DFT results

Q: What does r2SCAN+rVV10 give for AgMnTe2 in Ibam?
A: The site moments (Mn) is 4.04 μB and the site moments (Te) is -0.10 μB.

Q: What does r2SCAN+rVV10 give for PuICl in P3m1?
A: The site moments (Pu) is 5.23 μB and the site moments (I) is -0.04 μB.

Q: What does r2SCAN give for Ca8AgN4 in I4/m?
A: The site moments (N) is 0.03 μB.

Q: What does r2SCAN+U give for FrCe(SO4)2 in P-3?
A: The site moments (Ce) is 0.95 μB.

Q: What does r2SCAN+U give for AgNiNpO6 in P-31c?
A: The site moments (Ag) is -0.53 μB, the site moments (Ni) is 1.40 μB, the site moments (Np) is 0.04 μB and the site moments (O) is -0.14 μB.

Task: estimate the r2SCAN+U result for Rb4MnF6 in R-3c.
Answer: site moments (Mn) 4.28 μB and site moments (F) 0.03 μB

Task: estimate the r2SCAN result for KLiU2S4 in Cmcm.
Answer: site moments (U) 2.54 μB

Q: What does r2SCAN give for Ba4GdPd3O12 in C2/m?
A: The site moments (Gd) is 6.79 μB.

Q: What does r2SCAN+rVV10 give for Eu3CdO in Pm-3m?
A: The site moments (Eu) is 6.72 μB, the site moments (Cd) is 0.23 μB and the site moments (O) is -0.09 μB.

Q: What does r2SCAN give for NiCrTiS4 in Imma?
A: The site moments (Ni) is -0.91 μB, the site moments (Cr) is 2.70 μB and the site moments (Ti) is 0.19 μB.

Task: estimate the r2SCAN result for Na2Mn2CrS6 in C2/m.
Answer: site moments (Mn) 3.47 μB and site moments (Cr) 2.74 μB

Task: estimate the r2SCAN result for Ba3CrNp2O9 in P-3m1.
Answer: site moments (Cr) -2.40 μB

Task: estimate the r2SCAN+U result for KCaCeBr6 in P-31c.
Answer: site moments (Ce) 1.01 μB

Task: estimate the r2SCAN result for FePd4Cu4 in I4/mmm.
Answer: site moments (Fe) 3.45 μB, site moments (Pd) 0.16 μB and site moments (Cu) 0.05 μB

Q: What does r2SCAN+rVV10 give for MnVTe4 in P2/m?
A: The site moments (Mn) is 3.56 μB and the site moments (V) is 1.74 μB.

Q: What does r2SCAN give for Ni2RhAu in P4/mmm?
A: The site moments (Ni) is 0.87 μB and the site moments (Rh) is 0.97 μB.

Q: What does r2SCAN+U give for Ca2GaMoO6 in P2_1/c?
A: The site moments (Mo) is 0.53 μB.

Q: What does r2SCAN+rVV10 give for C6H18Cl2CoN18O4 in P1?
A: The site moments (Co) is 0.87 μB.

Q: What does r2SCAN+U give for Ac3ZnFe2O9 in P-3m1?
A: The site moments (Fe) is 3.74 μB.

Q: What does r2SCAN give for Fe3Pd3Pt2 in Cmmm?
A: The site moments (Pt) is 0.45 μB.

Q: What does r2SCAN give for Fe14IrGe in Cmmm?
A: The site moments (Ir) is 0.80 μB and the site moments (Ge) is -0.09 μB.

Task: estimate the r2SCAN result for TiMn2Rh3 in Cmmm.
Answer: site moments (Ti) -0.14 μB

Task: estimate the r2SCAN+U result for CuMnGaO4 in P4_122.
Answer: site moments (Cu) -0.17 μB and site moments (Mn) 2.92 μB

Q: What does r2SCAN give for Co2Ni5 in C2/c?
A: The site moments (Co) is 2.03 μB.